formula; system; functional; remark; result
TiN (100), bare; "reaction MoCl5 → MoCl5* (between the inhibitors) at a full inhibitor layer of aniline (bound by aniline → C6H6N* + ½ H2; 4.5 per nm²), 1.78 nm² cell"; rev-vdW-DF2//r2SCAN+rVV10; not checked against measurements; reaction energy before product desorption, relative to the separated reactants -1.11 eV
amorphous SiO2 with 4.1 OH/nm²; "reaction Si(nBu)(OH)3 → C4H11O3Si* + H* (by O-H scission, opening one of the surface's Si-O bonds; Si(nBu)(OH)3 = butyltrihydroxysilane), 1.45 nm² cell"; ωB97M-V//r2SCAN+rVV10; "not checked against measurements; one patch of a glass that a learned potential made; the slab has a lower form"; energy of the adsorbed products relative to the separated reactants, with surface annealing -1.77 eV
surface reaction MoO(OH)Cl2* + H* → MoOCl2* + H2O* on the Si-terminated (112) surface of tetragonal MoSi2; -; RPBE//rev-vdW-DF2; this method puts whole depositions too far uphill; reaction energy E_rxn, non-interacting separate adsorbates 0.63 eV
splitting of CH2NCH2* into CH2N* and CH2* on the NiSi2(111) surface with silicon as the outermost layer; -; RPBE//rev-vdW-DF2; not checked against measurements; reaction energy E_rxn, non-interacting separate adsorbates 0.13 eV
conversion of surface-bound cyclo[C(CH2CH2)CH(O)CHCHCHCH] to cyclo[C(CHCH2)CH(O)CHCHCHCH] by O adatoms, with OH* as co-product, on Ru(10-15); -; optB88-vdW//rev-vdW-DF2; not checked against measurements; reaction energy E_rxn, non-interacting separate adsorbates -0.20 eV
Si(100)(2×1)-F, one F atop each dimer atom; "etch step (*Ge)(*Si)(*SiF)SiF + F2(g) → (*Ge)(*Si)SiF2 + *SiF2 (F2 breaking the Si-Si dimer bond; Ge in place of one of the site's Si neighbours), 1.18 nm² cell"; RPBE//r2SCAN+rVV10; not checked against measurements; product energy with respect to the separated reactants -7.26 eV
reaction AlH2(dmap)* → AlH(dmap)* + H* on Al-terminated θ-CuAl2(001); dmap: 1-dimethylamino-2-propoxide; r2SCAN+rVV10//rev-vdW-DF2; this method puts whole depositions too far uphill; reaction energy E_rxn, non-interacting separate adsorbates 0.40 eV
amorphous Al2O3 with 7.2 OH/nm²; "reaction [C2H3O2]* + Hf(NMe2)4 → NMe2* + [C2H3O2]Hf(NMe2)3* (Hf(NMe2)4 = tetrakis(dimethylamido)hafnium) at a full inhibitor layer of acetic acid (bound by AcOH + OH* → C2H3O2* + H2O; 5.4 per nm²), less one molecule per cell,, 1.11 nm² cell"; rev-vdW-DF2//r2SCAN+rVV10; "not checked against measurements; in the adsorbed product the ligand only bridges to the surface; one patch of a glass that a learned potential made; the reference layer relaxed to a lower form; the slab has a lower form"; reaction energy before product desorption, relative to the separated reactants -0.49 eV
the reaction cyclo[CCCHCHCH]* → CCHCHCHC* on Al-terminated Al3Ti(110); -; r2SCAN+rVV10//rev-vdW-DF2; not checked against measurements; reaction energy E_rxn, non-interacting separate adsorbates 0.41 eV
amorphous Si3N4 with 4.3 NH2 and 4.3 NH per nm²; "reaction [C5H7O2]* + Mo(CO)6 → [C5H7O2]Mo(CO)5* + CO at a full inhibitor layer of acetylacetone (enol) (bound by Hacac + NH2* → C5H7O2* + NH3; 3.4 per nm²), less one molecule per cell,, 1.16 nm² cell"; optB88-vdW//r2SCAN+rVV10; "not checked against measurements; its edge-sharing tetrahedra may be unusually reactive; one patch of a glass that a learned potential made; the slab has a lower form"; "reaction energy before product desorption, relative to the separated reactants -0.35 eV; net reaction energy with reactants and products at infinite separation -0.14 eV"
SiN(CH3)2* -> N(CH3)2* + Si* on CoSi2(111) with Si termination; -; RPBE//rev-vdW-DF2; not checked against measurements; reaction energy E_rxn, non-interacting separate adsorbates 0.44 eV
decomposition SiClCH3* → SiCH3* + Cl* over Si-terminated IrSi(011), indexed with b < a < c; -; rev-vdW-DF2; not checked against measurements; reaction energy E_rxn, non-interacting separate adsorbates 0.02 eV
the reaction Rh(EtCp)(chd)* + O* → Rh(chd)* + cyclo[C(CH2CH3)(O)CHCHCHCH]* on Rh(111); chd: 1,3-cyclohexadiene; optB88-vdW//rev-vdW-DF2; this method puts whole depositions too far uphill; reaction energy E_rxn, non-interacting separate adsorbates -1.05 eV
Si3H8* → SiH3SiH2SiH2* + H* on the Ni/Si-terminated NiSi(010) surface (lattice parameters b < a < c); -; optB88-vdW//rev-vdW-DF2; "not checked against measurements; an adsorbate has partly split"; reaction energy E_rxn, non-interacting separate adsorbates -0.49 eV
wurtzite-phase ZnO(0001) ALD starting surface with 5.6 bridging hydroxyls (OH) per nm²; "reaction O-H* + O-GaEt2* → (O)2GaEt* + C2H6 (later ligand exchange; following O-H* + GaEt3 → O-GaEt2* + C2H6; the grafted Ga is bonded to one O and one OH of the surface), 1.08 nm² cell"; rev-vdW-DF2//r2SCAN+rVV10; "not checked against measurements; the polar slab has an unscreened field"; ΔE_rxn (separated products, best site found) 0.45 eV
reaction NiCp(NO)* → Ni(cyclo[CCHCHCHCH])(NO)* + H* on Al/Ni-terminated NiAl(110); -; optB88-vdW//rev-vdW-DF2; this method puts whole depositions too far uphill; reaction energy E_rxn, non-interacting separate adsorbates 0.72 eV
reaction RhCp(CO)* → Rh(Cp)* + CO* on Si-terminated MnP-type RhSi(011) (axes b < a < c); -; rev-vdW-DF2; this method puts whole depositions too far uphill; reaction energy E_rxn, non-interacting separate adsorbates -0.11 eV
surface reaction CH2C(CH)CH2_ads → CH2CCH2_ads + CH_ads at the Al/Rh-terminated (110) surface of RhAl; -; RPBE//rev-vdW-DF2; not checked against measurements; reaction energy E_rxn, non-interacting separate adsorbates 0.48 eV
Ta(CH3O)3N* → Ta(CH3O)3* + N* on ε-TaN(10-11) (N-terminated); -; rev-vdW-DF2; this method puts whole depositions too far uphill; reaction energy E_rxn, non-interacting separate adsorbates 0.81 eV
CH3N(ads) → CH2N(ads) + H(ads) on Si-terminated tetragonal WSi2(112); -; optB88-vdW//rev-vdW-DF2; not checked against measurements; reaction energy E_rxn, non-interacting separate adsorbates 0.05 eV
amorphous HfO2 with 6.7 F/nm²; etch step *HfF4 + *O + HF(g) + HF(g) → *HfF4-F + *O-H + HF(g) (HF splitting its H-F bond over HfF4 and O, with a second HF as the proton's relay), at a site where one Hf atom starts bonded to O at 1.96, O at 2.03, O at 2.03, F at 2.16, F at 2.18, F at 2.25, F at 2.43 Å, 1.19 nm² cell; rev-vdW-DF2//r2SCAN+rVV10; "not checked against measurements; one patch of a glass that a learned potential made; one site of one small amorphous model; other bonds change too; the product isn't quite the equation's; the surface is metastable, as it has a lower form"; "reaction energy ΔE = E(separated products) − E(separated reactants) -1.08 eV; ΔE from separated reactants to adsorbed products, prior to desorption -1.48 eV; E_des of the gaseous product 0.40 eV"
bare Mo(110); "reaction Ru(EtCp)2 → C14H17Ru* + H* (by C-H scission; Ru(EtCp)2 = bis(ethylcyclopentadienyl)ruthenium) at a full inhibitor layer of aniline (bound by aniline → C6H6N* + ½ H2; 2.6 per nm²), 1.54 nm² cell"; optB88-vdW//r2SCAN+rVV10; "not checked against measurements; a product has no bond to the surface, and might desorb; other bonds change too"; reaction energy before product desorption, relative to the separated reactants 0.22 eV
CCHCHCHCHC* → CCHCHCHCC* + H* on Ir(111) precovered with 5.8 O/nm²; 1.03 nm² cell; optB88-vdW//rev-vdW-DF2; not checked against measurements; reaction energy E_rxn, non-interacting separate adsorbates 0.47 eV
the reaction Mo(NH2)F2* → Mo(NH2)F* + F* on Mo/N-terminated β-Mo2N(001); -; optB88-vdW//rev-vdW-DF2; this method puts whole depositions too far uphill; reaction energy E_rxn, non-interacting separate adsorbates -0.05 eV